Simulation summary

At the r²SCAN + spin-orbit coupling level, CrAl in P4/nmm shows a Cr orbital moment for magnetization along the c axis of -0.005 μ_B and a m_orb(Cr) for M ∥ a of -0.003 μ_B. At the r²SCAN + spin-orbit coupling level, Fe6Ni5Pd in Cmmm shows a Pd orbital moment for magnetization along the c axis of 0.028 μ_B and a Pd orbital moment for magnetization along the b axis of 0.028 μ_B. At the r²SCAN + spin-orbit coupling level, Cr2Rh3Zn in Pmmm shows a Cr orbital moment for magnetization along the c axis of 0.017 μ_B and a m_orb(Cr) for M ∥ a of 0.011 μ_B. At the r²SCAN + spin-orbit coupling level, MnRh2Ir in I-4m2 shows a Mn orbital moment for magnetization along the c axis of 0.025 μ_B and a μ_orb of Mn (spins ∥ [110]) of 0.044 μ_B. At the r²SCAN + spin-orbit coupling level, CaYFe2O6 in Pmn21 shows a local orbital moment on Fe with [0.26 1 0] as the spin quantisation axis of 0.011 μ_B and a Fe orbital moment for magnetization along the c axis of 0.013 μ_B. At the r²SCAN + spin-orbit coupling level, LaYRu4 in R3m shows an Y orbital moment for magnetization along the c axis of -0.002 μ_B and a m_orb(Y) for M ∥ a of 0.001 μ_B. According to r²SCAN + spin-orbit coupling, Cr2MnFeAl2 in P4mm has a Mn orbital moment for magnetization along the c axis of 0.009 μ_B, a Fe orbital moment for magnetization along the c axis of 0.041 μ_B, a μ_orb of Mn (spins ∥ [1 −1 0]) of 0.013 μ_B and a μ_orb of Fe (spins ∥ [1 −1 0]) of 0.044 μ_B. According to r²SCAN + spin-orbit coupling, Tl3MnCl5 in I4/mcm has a Mn orbital moment for magnetization along the c axis of 0.005 μ_B and a m_orb(Mn) for M ∥ a of 0.006 μ_B.